DFT (PBEsol) run on monoclinic Zr2Ti3RuN6 (space group C2/m), (010) surface, slab thickness = 4.6 Å finished: density of states within about 0.2 eV of the Fermi level = 0.815 states/eV per atom
DFT (PBEsol) run on trigonal TiTa6Nb2 (space group P-3m1), hafnium substituting for niobium (HfNb), 1 out of 8 finished: substitution energy = 0.39 eV
TM run on orthorhombic BaSrCdAs2 (space group Cmc21), (100) surface, slab thickness = 4.5 Å finished: electron affinity = 1.62 eV
MACE-MPA-0+D3(BJ) (machine-learned potential) run on rhombohedral InSbO3 (space group R-3) finished: volume = 16.9 Å³/atom
DFT (PBEsol) run on NbCuAl (space group I4mm), (100) surface, 5.7 Å film finished: density of states within about 0.2 eV of the Fermi level = 0.560 states/eV per atom
HSE06 hybrid DFT run on monoclinic Rb2MgZn2Se4 (space group C2/m), (010) surface, slab thickness = 4.0 Å finished: calculated band gap = 2.96 eV
r2SCAN meta-GGA run on MgCdSe2 (space group Cm) finished: lattice constant a = 14.17 Å, lattice constant b = 4.277 Å, lattice constant c = 7.381 Å
HSE06 hybrid DFT run on La2Ni4AlP3 (space group P-4m2), Hg substituting for Al, 1 in 4 finished: substitution energy = 1.71 eV
r2SCAN+rVV10 run on antiferroelectric PbZrO3, hafnium substituting for zirconium (HfZr), 1 out of 8 (remark: doubtful: it includes the strain energy of another functional's geometry) finished: substitution energy = -0.23 eV
r2SCAN meta-GGA run on Pd2Au5Ag2 (space group C2/m), (001) surface, 8.1 Å film (remark: doubtful) finished: density of states within about 0.2 eV of the Fermi level = 0.243 states/eV per atom
HSE06 hybrid DFT run on trigonal Ta3Nb2V2N7 (space group P3m1), tungsten substituting for tantalum (W_{Ta}) (site 2 of 3), 8.33% W-doped finished: calculated gap between filled and empty levels = 0.000 eV
HISS run on monoclinic HfSn3O8 (space group P2), neutral oxygen vacancy (VO) (site 1 of 4), supercell size: 24 atoms finished: calculated widest gap near the Fermi level = 3.326 eV, calculated gap between filled and empty levels = 3.326 eV
r2SCAN meta-GGA run on tetragonal Mn3Co4Ga (space group I4/mmm), (100) surface, slab thickness = 7.9 Å finished: work function = 4.49 eV
HSE06 hybrid DFT run on glaserite-type Cs3NaMo2O8, neutral helium in an interstitial position (He_{i}), supercell size: 28 atoms finished: calculated widest gap near the Fermi level = 6.179 eV, calculated gap between filled and empty levels = 6.179 eV
HSE06 hybrid DFT run on tetragonal Y5Ag2In (space group I4/mcm), neutral indium vacancy (VIn), 32-atom host supercell, chemical potentials taken from the elemental phases (remark: doubtful: it includes the strain energy of another functional's geometry) finished: formation energy = 2.50 eV
r2SCAN+rVV10 run on NaP (space group P212121), (001) surface, 15.1 Å film finished: electron affinity = 1.27 eV
r2SCAN+D3(BJ)-ATM run on Ca3RuO6 (space group R-3), neutral O vacancy (site 1 of 2), 40-atom cell finished: net spin moment of the cell = 10 μB, largest spin moment on one atom = 1.608 μB
DFT (PBEsol) run on ScPt6In (space group P4/mmm), Ge substituting for In, 1 in 4 finished: substitution energy = 0.43 eV
rVV10 run on monoclinic In4Se5S3 (space group Cm) finished: mean distance from Se to its nearest neighbour = 2.484 Å, mean distance from S to its nearest neighbour = 2.485 Å
HSE06 hybrid DFT run on rhombohedral Mn3Fe2Co2 (space group R-3m) finished: density of states within about 0.2 eV of the Fermi level = 1.074 states/eV per atom
r2SCAN+rVV10+SOC run on monoclinic RbInP (space group C2/m), (010) surface, slab thickness = 8.3 Å finished: electron affinity = 2.00 eV
HSEsol run on tetragonal MnRh5Cu2 (space group I4/mmm) finished: density of states within about 0.2 eV of the Fermi level = 0.694 states/eV per atom, spin polarisation near the Fermi level = 32.05 %, largest spin moment on one atom = 4.046 μB
DFT-LDA run on CrS2 (space group R3m), P substituting for S (site 1 of 2), 1 in 32 (remark: doubtful: it includes the strain energy of another functional's geometry) finished: substitution energy = 1.65 eV
PET-OMAD-S (machine-learned potential) run on MgLaPdAg (space group R3m) finished: formation energy = -0.47 eV/atom
TM run on CaPtH4 (space group Immm), (100) surface, 9.6 Å film (remark: doubtful: it includes the strain energy of another functional's geometry) finished: surface energy = 0.74 J/m2
PBEsol+DMFT run on tetragonal Ba2V2O5 (space group P4/mmm) finished: largest lasting moment of a d shell in the paramagnet = 1.295 μB, largest instantaneous moment of a d shell = 1.968 μB
r2SCAN meta-GGA run on cubic VRhSb (space group F-43m) finished: net magnetic moment = 0.33 μB/atom
DFT (PBEsol) run on Mg2TeS (space group Cm) finished: formation energy = -1.07 eV/atom
r2SCAN meta-GGA run on rock-salt HfC, neutral hafnium vacancy (VHf), supercell size: 54 atoms (remark: doubtful: the cell's symmetry or starting geometry may have kept it from a lower structure) finished: mean outward shift of the defect site's first shell of neighbours = 0.103 Å, largest shift of a host atom = 0.103 Å
DFT (PBEsol) run on orthorhombic CaMgS2 (space group Cmcm) finished: formation energy = -1.76 eV/atom
TM run on perovskite KVF3, Rb atom occupying a K lattice site, 1 of 8 replaced (remark: not the ground state) finished: net spin moment of the cell = 24 μB, largest spin moment on one atom = 2.658 μB
PET-OMAD-S (machine-learned potential) run on monoclinic In3Al3As4Sb2 (space group Cm), neutral antimony-on-indium antisite defect (SbIn) (next to 3 As and 1 Sb), 36-atom host supercell, chemical potentials taken from the elemental phases finished: formation energy = 1.36 eV